DFT results

Within AM05, neutral In_As (next to 4 In) in In7GaP6As2 (space group Pm, #6) (32-atom cell, from the pure elements) (remark: doubtful: it includes the strain energy of another functional's geometry) is found to have a defect formation enthalpy ΔH_f of 2.17 eV.
Within MACE-MPA-0 (machine-learned potential), a neutral Ag vacancy in ScPtAg (space group P4/nmm) (24-atom cell, from the pure elements) is found to have a defect formation enthalpy ΔH_f of 1.05 eV.
A neutral H interstitial in IrPdSi (space group F-43m) (48-atom cell, from the pure elements) was studied in MACE-MPA-0 (machine-learned potential), where its defect formation enthalpy ΔH_f equals 0.54 eV.
Neutral v_Ni in TiNiSi-type MnNiGe (24-atom cell, from the pure elements) was studied in MACE-MPA-0 (machine-learned potential), where its defect formation enthalpy ΔH_f equals 1.07 eV.
Within PET-MAD-S 1.6 (machine-learned potential), neutral He_i in MgLaCu2Ga2 (space group C2/m, #12) (24-atom cell, from the pure elements) is found to have a defect formation enthalpy ΔH_f of 1.37 eV.
Within PET-OMat-S (machine-learned potential), neutral H_i in Hf4ZnN2 (space group P21/m, #11) (28-atom cell, from the pure elements) is found to have a defect formation enthalpy ΔH_f of -0.50 eV.
Neutral v_In (site 2 of 2) in In3AlSb4 (space group Amm2, #38) (32-atom cell, from the pure elements) was studied in r2SCAN meta-GGA (remark: doubtful), where its defect formation enthalpy ΔH_f equals 2.79 eV.
Within MACE-MPA-0 (machine-learned potential), neutral Au_Mg in MgAuF5 (space group P-1, #2) (28-atom cell, from the pure elements) is found to have a defect formation enthalpy ΔH_f of 8.28 eV.
Within HSE06 hybrid DFT, a neutral Cu-on-Y antisite in YCuAs2 (space group C2/m) (32-atom cell, from the pure elements) (remark: doubtful: it includes the strain energy of another functional's geometry) is found to have a defect formation enthalpy ΔH_f of 5.02 eV.
Neutral Cu_Rh in Rh2CuAl8 (space group C2/m, #12) (33-atom cell, from the pure elements) was studied in PET-OMAD-S (machine-learned potential), where its defect formation enthalpy ΔH_f equals 2.20 eV.
A neutral Cu-on-Mo antisite in Ti3Mo2Cu (space group P4/mmm) (24-atom cell, from the pure elements) was studied in BLYP (remark: doubtful: it includes the strain energy of another functional's geometry), where its defect formation enthalpy ΔH_f equals -0.25 eV.
Neutral Si_Rh in ScRhCuSi2 (space group I-4m2, #119) (25-atom cell, from the pure elements) was studied in r2SCAN meta-GGA, where its defect formation enthalpy ΔH_f equals 2.03 eV.
Neutral Ta_Na in NaBi2TaO6 (space group R3, #146) (40-atom cell, from the pure elements) was studied in MACE-MPA-0 (machine-learned potential), where its defect formation enthalpy ΔH_f equals 1.15 eV.
Within SevenNet-0 (machine-learned potential), neutral Ti_Zn in B2 TiZn (space group Pm-3m, #221) (32-atom cell, Zn-rich) is found to have a defect formation enthalpy ΔH_f of 0.59 eV.
Neutral v_Au (next to 2 Au, 4 In and 2 Sb) in InAu2Sb (space group Pm, #6) (32-atom cell, from the pure elements) was studied in PET-MAD-S 1.6 (machine-learned potential) (remark: doubtful: it relaxed to a cell whose proportions differ from the given one's by over 8%), where its defect formation enthalpy ΔH_f equals 0.40 eV.
Neutral v_Se in lead monoselenide (space group P-3m1, #164) (36-atom cell, Pb-rich) was studied in DFT (PBEsol) (remark: doubtful), where its defect formation enthalpy ΔH_f equals 0.75 eV.